DFT results

HSEsol run on 4H-germanium, (0001) slab, 13.1 Å film, hydrogen-capped finished: theoretical band gap = 0.87 eV